Simulation summary

NbCrP (P-62m), (10-10) surface, 5.5 Å film | HSE03 (remark: doubtful) | work function Φ: 3.98 eV
Zn3Ni4Ge (100) surface (I4/mmm), thickness t = 9.6 Å | GGA-PBEsol | work function Φ: 4.78 eV
GaNi4Ta (100) surface (C2/m), thickness t = 6.4 Å | optB88-vdW | work function Φ: 4.60 eV
Al2InTi3 (110) surface (P4/mmm), thickness t = 8.1 Å | HSE | work function Φ: 4.14 eV
Fe4Ge, (110) film, thickness: approx. 9 Å | GGA-PBEsol | work function Φ: 4.41 eV
Ga2IrBa (11-20) surface (R-3m), thickness t = 6.4 Å | r²SCAN | work function Φ: 3.17 eV
NiBaGe2 (11-20) surface (R-3m), thickness t = 8.1 Å | LDA | work function Φ: 3.31 eV
TaPt2Ni (Pmmn), (100) surface, 11.0 Å film | SG4 | work function Φ: 4.93 eV
Pt4MoW, (110) film, around 8 angstroms thick, outermost molybdenum swapped out for titanium | HSE12s | work function Φ: 4.84 eV
In2ZnPd2 (100) surface (P4/mbm), thickness t = 3.4 Å | HSE | work function Φ: 4.14 eV
CoTaTe2 (P21/c), sheet, 1 monolayer | r2SCAN+D3(BJ) | work function Φ: 4.49 eV
Co3PtNi2, (001) film, about 10 Å thick, with Ru for the outermost Co | HSE (remark: doubtful: the run may have ended in a false, metastable or unconverged electronic or spin state) | work function Φ: 4.78 eV